DFT results

When BaPt₃ (space group R3̄m) is calculated with DFT-r2SCAN, the energy of formation is -0.72 eV/atom.
When CaFeOTe (space group P2₁/m) is calculated with DFT-r2SCAN (remark: doubtful: differences from other cells or methods may come from unequal k-meshes, smearings or other settings), the largest spin moment on one atom is 3.203 μB.